DFT results

According to r²SCAN+rVV10, C26H16N2S2 (P-1) has a formation energy of 0.1 eV per atom.
According to r²SCAN+U, cobalt yellow (K3Co(NO2)6) has a number of electrons in occupied 3p states per K atom of 6.0, a DOS-weighted average of E − E_VBM over occupied K 3p states of -11.55 eV, a number of electrons in occupied 3d states per Co atom of 7.5, a DOS-weighted average of E − E_VBM over occupied Co 3d states of -1.89 eV, a number of electrons in occupied 2p states per N atom of 2.6 and a DOS-weighted average of E − E_VBM over occupied N 2p states of -7.04 eV.
At the r²SCAN+rVV10 level, CsScGeTe3 (P21/m) shows a Cs-site Vzz of -6.70 ×10²¹ V/m², a quadrupole asymmetry parameter for cesium of 0.62, a magnitude of CQ(Cs) of 0.556 MHz, a Cs NQR frequency ν_NQR (highest line) of 0.114 MHz, a Sc-site Vzz of -0.69 ×10²¹ V/m² and a quadrupole asymmetry parameter for scandium of 0.74.
At the r2SCAN level, Y4FeIn (C2/c) shows a net spin moment of 0.0 Bohr magnetons per atom.
According to r²SCAN+U, VO2 (P21/c) has an effective valence band density of states (300 K) of 4.2e+19 per cm³, an E(VB) − E(VB−1) in the spin channel of the valence-band maximum of 0.11 eV and an energy separation between the spin-up and spin-down valence-band maxima of 1.95 eV.
At the r2SCAN level, Y2Ni5B4 (C2/m) shows an optical dielectric constant (real part, 633 nm) of -3.1 and an imaginary part of the relative permittivity at 633 nm of 15.
According to r2SCAN, Zr2Ru (P4/mmm) has a mean Bader effective charge QB of Zr of 0.82 e and a mean Bader effective charge QB of Ru of -1.65 e.
At the r²SCAN+rVV10 level, plutonium(III) iodide (PuI3) (R-3) shows a nearest-neighbour bond length d(Pu–I) of 3.10 Å.